1. SnSSe [P-3m1], sheet, 2 layers: PBE0@PBE ionization potential 6.86 eV
2. Sb₂Te₃ [R3̄m], two-dimensional crystal, 1 monolayer: PBE+D3(BJ) ionization potential 4.89 eV
3. (100) HfSnO₄ surface [Cmmm], t_film = 6.7 Å: rSCAN ionization potential 8.06 eV
4. 2H-WSSe, two-dimensional crystal, 1 monolayer: rev-vdW-DF2 (remark: doubtful) ionization potential 5.28 eV
5. ScAgP2S6 [P-31c], sheet, 1 layer: DFT (LDA) ionization potential 6.07 eV
6. rock-salt ScN [Fm-3m], (001) surface, 4.5 Å film: DFT-PBE ionization potential 3.30 eV
7. monoclinic Ga2S3 [Cc], (010) surface, 6.4 Å film: HSE06@PBE ionization potential 6.76 eV
8. Bi₂Te₃, two-dimensional crystal: DFT-HSE06 ionization potential 5.90 eV